crystal, space group, case, theory, remark, result, experimental value
CaLaN4, C2, "substitutional Cd impurity at the Ca site (Cd_Ca), 1 in 4", r2SCAN meta-GGA, -, lattice parameter along the a axis 6.526 Å; length of lattice vector b 4.031 Å; lattice parameter c 6.609 Å; average of the 10 shortest interatomic distances from the doping site 2.687 Å; relative change in volume per atom 0.926 %, -
L12 TiIr3, Pm-3m, -, GGA-PBEsol, -, lattice parameter along the a axis 3.833 Å, a = 3.858 Å (AuCu3 type)
Co2Al5, P63/mmc, "Ir substituting for Co (12-fold site), 1 in 8", r2SCAN meta-GGA, -, lattice parameter along the a axis 7.653 Å; lattice parameter c 7.574 Å; average of the 12 shortest interatomic distances from the doping site 2.660 Å; relative change in volume per atom 1.734 %, -
Sn12GaGe17C6, Cm, -, r2SCAN meta-GGA, -, lattice parameter along the a axis 13.24 Å; length of lattice vector b 11.71 Å; lattice parameter c 11.37 Å, -
KCrOsO6, P312, -, r2SCAN meta-GGA, not the ground state, lattice parameter along the a axis 5.100 Å; lattice parameter c 5.863 Å; density 4.744 g cm⁻³; mean nearest-neighbour distance 1.967 Å; shortest nearest-neighbor distance 1.864 Å, -
CrAuF6, R-3, "substitutional Mn impurity at the Cr site (Mn_Cr), 1 in 4", r2SCAN meta-GGA, -, lattice parameter along the a axis 5.002 Å; lattice parameter c 14.00 Å; average of the 6 shortest interatomic distances from the doping site 1.819 Å; relative change in volume per atom 1.059 %, -
NiBiF5, C2/c, -, HSE06 hybrid DFT, not the ground state, lattice parameter along the a axis 9.170 Å; length of lattice vector b 6.669 Å; lattice parameter c 7.748 Å, -
dysprosium oxysulfide, P-3m1, -, GGA-PBEsol, -, lattice parameter along the a axis 3.755 Å; lattice parameter c 6.506 Å; density 8.133 g cm⁻³; mean nearest-neighbour distance 2.361 Å; shortest nearest-neighbor distance 2.243 Å, "a = 3.803, c = 6.603 Å (La2O3 type), density = 7.88 g/cm³ (X-ray)"
Ga4SnSb2Te, I-42m, "substitutional Bi impurity at the Te site (Bi_Te), 1 in 4", r2SCAN meta-GGA, -, lattice parameter along the a axis 6.149 Å; lattice parameter c 12.45 Å; average of the 4 shortest interatomic distances from the doping site 2.739 Å; relative change in volume per atom 0.112 %, -
Magnéli phase Ti5O9, -, "substitutional In impurity at the Ti site (In_Ti) (site 1 of 6), 1 in 10", r2SCAN meta-GGA, -, lattice parameter along the a axis 5.627 Å; length of lattice vector b 7.129 Å; lattice parameter c 8.516 Å; average of the 6 shortest interatomic distances from the doping site 2.147 Å; relative change in volume per atom 2.082 %, -
TaWS2Se2, P3m1, "In substituting for W, 1 in 4", r2SCAN+D3(BJ), -, lattice parameter along the a axis 3.388 Å; lattice parameter c 12.56 Å; average of the 6 shortest interatomic distances from the doping site 2.635 Å; relative change in volume per atom 4.097 %, -
Sc4In3N7, Imm2, "substitutional Pb impurity at the In site (Pb_In) (site 3 of 3), 1 in 6", r2SCAN meta-GGA, -, lattice parameter along the a axis 3.256 Å; length of lattice vector b 4.613 Å; lattice parameter c 22.71 Å; average of the 6 shortest interatomic distances from the doping site 2.403 Å; relative change in volume per atom 2.122 %, -
NbMnNiGa, F-43m, -, r2SCAN meta-GGA, -, lattice parameter along the a axis 5.945 Å; density 8.733 g cm⁻³; mean nearest-neighbour distance 2.574 Å; avg. distance from Ga to its 8 NNs 2.574 Å, -
Mg2Cd4S3Se3, P2/m, "substitutional As impurity at the Se site (As_Se) (next to 2 Cd and 4 Mg), 1 in 6", r2SCAN meta-GGA, -, lattice parameter along the a axis 6.701 Å; length of lattice vector b 3.897 Å; lattice parameter c 9.593 Å; average of the 6 shortest interatomic distances from the doping site 2.704 Å; relative change in volume per atom -0.067 %, -
V2W7, P-3m1, "substitutional Re impurity at the W site (Re_W) (next to 1 V and 7 W), 1 in 28", r2SCAN meta-GGA, -, lattice parameter along the a axis 4.416 Å; lattice parameter c 8.133 Å; average of the 8 shortest interatomic distances from the doping site 2.700 Å; relative change in volume per atom -0.217 %, -
Ta2WVS8, P3m1, "substitutional As impurity at the S site (As_S) (site 6 of 8), 1 in 24", r2SCAN+D3(BJ), -, lattice parameter along the a axis 3.262 Å; lattice parameter c 24.38 Å; average of the 3 shortest interatomic distances from the doping site 2.543 Å; relative change in volume per atom 0.453 %, -
CaRhAl5, P4/mmm, -, r2SCAN meta-GGA, -, lattice parameter along the a axis 4.291 Å; lattice parameter c 6.884 Å, -
Ti2SiMoC4, P3m1, "substitutional Ga impurity at the Si site (Ga_Si) (site 1 of 2), 1 in 6", r2SCAN meta-GGA, -, lattice parameter along the a axis 3.256 Å; lattice parameter c 21.63 Å; average of the 4 shortest interatomic distances from the doping site 2.102 Å; relative change in volume per atom 0.760 %, -
SrCu2SiS4, I-42m, -, r2SCAN meta-GGA, -, lattice parameter along the a axis 6.208 Å; lattice parameter c 8.194 Å, -
Rb3K2CuSb2, R-3m, -, r2SCAN meta-GGA, -, lattice parameter along the a axis 6.075 Å; lattice parameter c 28.35 Å, -
ordered Ta1.5Nb0.5VC3, P3m1, "substitutional W impurity at the vanadium site (W_V) (site 2 of 2), 1 in 8", r2SCAN meta-GGA, -, lattice parameter along the a axis 3.108 Å; lattice parameter c 15.08 Å; average of the 6 shortest interatomic distances from the doping site 2.164 Å; relative change in volume per atom 0.604 %, -
Ag4In5, C2/m, "Ga substituting for In (10-fold site), 1 in 15", GGA-PBEsol, -, lattice parameter along the a axis 10.62 Å; length of lattice vector b 3.327 Å; lattice parameter c 11.44 Å; average of the 10 shortest interatomic distances from the doping site 2.943 Å; relative change in volume per atom -1.647 %, -
wurtzite-derived magnesium germanium nitride, -, "substitutional vanadium impurity at the Ge site, 1 in 8", HSE06 hybrid DFT, -, lattice parameter along the a axis 5.521 Å; length of lattice vector b 6.590 Å; lattice parameter c 5.163 Å; average of the 4 shortest interatomic distances from the doping site 1.871 Å; relative change in volume per atom 0.376 %, -
MgLa2PtO6, P21/c, "substitutional Cu impurity at the Mg site (Cu_Mg), 1 in 4", HSE06 hybrid DFT, -, lattice parameter along the a axis 5.536 Å; length of lattice vector b 5.624 Å; lattice parameter c 9.695 Å; average of the 6 shortest interatomic distances from the doping site 2.082 Å; relative change in volume per atom 0.185 %, -